Simulation summary

According to r²SCAN-D4//ωB97X-D3(BJ), the gas-phase DEA reaction FeCl₂(CO)₂ + e⁻ → FeCl(CO)₂ + Cl⁻ (remark: not checked against measurements; a ground state's spin is unsure) has a thermochemical threshold energy at 0 K of -0.47 eV.
At the optB88-vdW//rev-vdW-DF2 level, adsorbed SiCl₂I₂ on the silicon-terminated (210) surface of TiSi (indexed with b < c < a) (remark: the same calculation in rev-vdW-DF2 missed its lab check on binding energies; an adsorbate has partly split; some starts fell apart, so it may be short-lived) shows a harmonic free energy of adsorption at 10 Pa (200 °C) of -0.81 eV, a harmonic free energy of adsorption at 10 Pa (300 °C) of -0.54 eV and a harmonic free energy of adsorption at 10 Pa (400 °C) of -0.29 eV.
At the LAK on r²SCAN geometries level, a Ga atom (bonded to 4 O at 1.84 to 1.87 Å) in a-InGaZnO₄ model prepared by cooling at 3 K/ps (pristine structure from quench run 3) (remark: such values missed their lab check; a learned potential made the glass; the sign means little, as η is near 1) shows a quadrupole coupling C_Q of ⁷¹Ga of -14.4 MHz.
According to PBEsol, nickel at an interstitial site in AlSb (zero net charge) has a distance from Ni to Al (the 3 nearest Al) of 2.51 Å, a stretching force constant between Ni and Al (the 3 nearest Al) of 1.5 eV/Å², a distance from Ni to Sb (the 3 nearest Sb) of 2.60 Å and a stretching force constant between Ni and Sb (the 3 nearest Sb) of 2.6 eV/Å².
According to B2GP-PLYP-D3(BJ)//ωB97X-D3(BJ), the gas-phase dissociative electron attachment e⁻ + CuClBr → CuBr + Cl⁻ (remark: not checked against measurements; the double hybrid and the other functionals disagree) has a thermochemical threshold energy at 0 K of -1.72 eV.
According to ωB97M-V//ωB97X-D3(BJ), gaseous CoBr(CO) (name: bromo(carbonyl)cobalt) (remark: not checked against measurements; spin-contaminated) has a vertical electron affinity of 1.40 eV and an anion vertical detachment energy of 1.93 eV.
According to optB88-vdW//rev-vdW-DF2, SiCl₃F* → SiCl₂F* + Cl* on the Si-terminated CoSi₂(111) surface (remark: the same calculation in rev-vdW-DF2 missed its lab check) has an activation barrier from the adsorbed reactant of 1.16 eV and an energy of the transition state relative to the gas-phase reactant of 0.66 eV.
At the ωB97M-V//ωB97X-D3(BJ) level, the gas-phase dissociation MoH2Cl2⁻ → MoHCl2⁻ + H (remark: not checked against measurements) shows a dissociation energy at 0 K of 2.49 eV.
At the scalar-relativistic ωB97M-V level, the Be + Y system (two neutral atoms in free space) (lowest electronic state found, unrestricted calculation) (remark: unlike r2SCAN's) shows a net number of unpaired spins (0.2 Å apart) of 1, a net number of unpaired spins (0.25 Å apart) of 1 and a net number of unpaired spins (1.8 Å apart) of 3.
At the rev-vdW-DF2 level, the reaction Rh(C2H4)2Cp(g) + 49/2 O3(g) → Rh(s) + 9 CO2(g) + 49/2 O2(g) + 13/2 H2O(g) (remark: this method missed its lab check, putting depositions too far uphill) shows an electronic reaction energy of -84.12 eV, a reaction free energy with each gas at 1 bar (200 °C) of -93.58 eV, a reaction free energy with each gas at 1 bar (300 °C) of -95.66 eV and a reaction free energy with each gas at 1 bar (400 °C) of -97.68 eV.
According to r²SCAN+rVV10, AsH₃ on an otherwise clean W(110) surface (molecular adsorption, coverage 0.88 nm⁻²) (remark: at best metastable, as a reacted form is lower in r2SCAN+rVV10) has a deformation energy of the surface of 0.06 eV, a deformation energy of the adsorbate of 0.05 eV, an interaction energy of the deformed adsorbate and surface of -1.37 eV, a nonlocal dispersion term of the adsorption energy of -0.25 eV, a zero-point energy change on adsorption of 0.06 eV and a highest harmonic wavenumber of the adsorbate of 2187 cm-1.
According to HSE06, a nickel atom occupying a hafnium lattice site in baddeleyite-type HfO₂ (charge +1, spin 1/2, about C1 symmetry, nucleus: Ni with 6 O at 1.84 to 2.06 Å, part of the defect, 1.95 Å from the atom with the most spin) (remark: transition-metal guests' couplings missed their lab check; a lower, rearranged state exists; the ground state is unsure; much of the isotropic part may be the PAW potential's error; the orbital term is left out, and may be large) has a principal ⁶¹Ni hyperfine value (smallest in size) of 14.8 MHz, a principal ⁶¹Ni hyperfine value (middle in size) of 17.9 MHz, a principal ⁶¹Ni hyperfine value (largest in size) of 18.6 MHz and a core-polarization part of the isotropic ⁶¹Ni hyperfine coupling of -4.46 MHz.
At the optB88-vdW//rev-vdW-DF2 level, an adlayer of cod on Si-terminated PtSi(011) (axes b < a < c) (1.58 nm² cell, cod: 1,5-cyclooctadiene) (remark: not checked against measurements; the surface itself rearranges; a forced packing, past saturation) shows a mean adsorption energy per adsorbate (negative if bound) (4.4 per nm²) of 0.04 eV.
At the r²SCAN on HSE06 geometries level, a germanium atom occupying a silicon lattice site in sinoite (Si₂N₂O) (charge -1, spin 1/2, about C1 symmetry, nucleus: Ge with 1 O at 1.89 Å and 3 N at 1.89 to 1.95 Å, part of the defect and with the most spin) (remark: this charge is never the stable one) shows a quadrupole coupling eQVzz/h of ⁷³Ge of 28.0 MHz and a net spin on the atom (in its Voronoi cell) of 0.423 electrons.
At the transition-state theory on rev-vdW-DF2//r²SCAN+rVV10 level, the reaction N-H* + RuCpEt(CO)2 → N-Ru(C5H5)(CO)2* + C2H6 (RuCpEt(CO)2 = dicarbonyl(cyclopentadienyl)(ethyl)ruthenium) on AlN(0001) with 75% of the surface Al atoms bearing NH₂ and 25% bearing NH₃ (surface cell area 1.00 nm², p = 10 Pa) (remark: this method missed its lab check on sticking probabilities; a lower path may exist; the polar slab has an unscreened field; with estimated vibrations) shows a log10 of the rate constant of the reaction from the adsorbed state in s⁻¹ (250 °C) of -12.2.
According to r2SCAN, an ordered alloy with Al on 1 of 16 Si sites in Si (Fd-3m) (neutral Si15Al cell of symmetry F-43m, in tension along [111], other stresses relaxed) has a distance between the Si-Si neighbours that the load stretches most (at 22.5% tensile strain) of 3.073 Å.
At the PBEsol on rescaled r²SCAN geometries level, a freestanding NW (wire axis ∥ [21̄1̄0], D = 0.58 nm) of MoP (P6̄m2, #187) (Mo₃P₃ per period, 6 atoms in total) (remark: this method missed its lab check on elements' work functions) shows a work function of 4.30 eV.
At the r2SCAN level, an O atom (bonded to 3 In and 1 Zn at 2.04 to 2.43 Å) in In-Ga-Zn oxide (amorphous, 2:2:1 metal atomic ratio) (pristine structure from quench run 6) (remark: such values missed their lab check; a learned potential made the glass) shows a quadrupole coupling C_Q of ¹⁷O of 3.86 MHz and a field-gradient asymmetry η of 0.75.
At the LAK ΔSCF on r²SCAN geometries level, a Zn atom (neighbours O at 1.84, 1.88 and 1.90 Å; nearest metal Zn at 2.79 Å; 2.88 Å from the defect) at interstitial H (charge +1; as a hydroxyl; nearest metals Zn at 2.3 Å, Ga at 2.5 Å, Zn at 2.5 Å, In at 2.6 Å and Zn at 2.9 Å) in In-Ga-Zn oxide (amorphous, 1:1:4 metal atomic ratio) (remark: not checked against measurements; a learned potential made the glass; includes a lasting rearrangement of the glass; without the cell's charged background, about 0.2 eV higher per unit of positive charge) shows a core-level Zn 2p binding-energy shift (relative to its element's mean in the defect-free film) of 0.83 eV.
According to HSE06 on r²SCAN geometries, a Zn atom (bonded to 4 O; 2.41 Å from the defect) at an O vacancy holding two H (charge +2; as one H on metal and a hydroxyl; the missing O was bonded to 1 In, 1 Ga and 1 Zn; nearest metals Ga at 2.1 Å, Zn at 2.5 Å, In at 2.7 Å, Zn at 3.3 Å and Ga at 3.5 Å) in In-Ga-Zn oxide (amorphous, 1:3:6 metal atomic ratio) (remark: such values missed their lab check; a learned potential made the glass; the sign means little, as η is near 1) has a quadrupole coupling C_Q of ⁶⁷Zn of 20.1 MHz.
At the r2SCAN level, Ti₂Pd₃ (Cmcm, #63) (r2SCAN-optimized geometry, lattice parameters a > b > c) shows a product ρλ of resistivity and mean free path (constant mean free path, along a) of 21.8 ×10⁻¹⁶ Ω m², a product ρλ of resistivity and mean free path (constant mean free path, along b) of 15.9 ×10⁻¹⁶ Ω m², a product ρλ of resistivity and mean free path (constant mean free path, along c) of 14.4 ×10⁻¹⁶ Ω m² and a product ρλ of resistivity and mean free path (constant mean free path, from the conductivity's mean over directions) of 16.8 ×10⁻¹⁶ Ω m².
According to r²SCAN+rVV10, the polar Pca2₁ phase of Hf₀.₅Zr₀.₅O₂ with 6.25 cat.% Sr and compensating vacancies on 3.12% of O sites ((111) film, in-plane biaxial strain -2%, a single quasi-random Hf₁₅Zr₁₅Sr₂O₆₂ configuration) (remark: not checked against measurements) has a mean static permittivity (at fixed strain) of 24.1, a static permittivity normal to the film (at fixed strain) of 26.7, a mean optical permittivity of 4.77, a static permittivity along the long axis a (at fixed strain) of 20.2, a static permittivity along b (at fixed strain) of 22.8 and a static permittivity along the polar axis c (at fixed strain) of 29.4.
At the r2SCAN level, a phosphorus atom occupying a silicon lattice site paired with hydrogen at an interstitial site in beta-Si₃N₄ (total magnetic moment 1 μB for q = +1 and 0 μB for q = 0) (remark: it has rearranged away from the named sites; one charge is never the lowest (negative U); such values missed their lab check) shows an effective phonon energy (charge +1, along the +1/0 configuration coordinate) of 54 meV, a relaxation energy (charge 0, from the geometry of charge +1) of 1.33 eV, a Huang Rhys factor (charge 0, from the geometry of charge +1) of 20, an effective phonon energy (charge 0, along the +1/0 configuration coordinate) of 61 meV and an emission width at 0 K (electron capture at charge +1) of 0.67 eV.
At the r²SCAN molecular dynamics level, one impact of a neutral 5 eV Ar atom on graphite(0001) surface (incidence angle 60° from the surface normal, impact parameters 1.42 and 1.17 Å to two top-layer C atoms, slab at 0 K, depth measured from the topmost host atom, positive inward) (remark: the total energy wasn't well conserved; one trajectory, not a mean) shows a gain in potential energy (at 207.9 fs) of 0.12 eV.